We ran DFT (r2SCAN) on the N-terminated rock-salt TiN(111) / MnP-type NiSi(010) junction (listed from the bottom up, matched at 15:4 surface cells, strained by up to 3%, each crystal's close-packed rows turned from the last one's by 6°) (remark: an idealized interface) and found that its net Bader charge per unit area of the lower TiN is -8.3 e/nm² and its net Bader charge per area of the upper NiSi is 8.3 e/nm².

When the rock-salt TiN(001) / bcc W(110) junction (listed from the bottom up, matched at 12:15 surface cells, strained by up to 1.7%, each crystal's close-packed rows turned from the last one's by 8°) is calculated with DFT (r2SCAN) (remark: an idealized interface), the net Bader charge per unit area of the lower TiN is -1.0 e/nm² and the net charge per unit area of the top W from Bader analysis is 1.0 e/nm².

We ran DFT (r2SCAN) on the N-terminated rock-salt TiN(111) / fcc Ir(111) junction (listed from the bottom up, matched at 13:16 surface cells, strained by up to 0.4%, each crystal's close-packed rows turned from the last one's by 14°) (remark: an idealized interface) and found that its net Bader charge per unit area of the lower TiN is -3.1 e/nm² and its net charge per unit area of the top Ir from Bader analysis is 3.1 e/nm².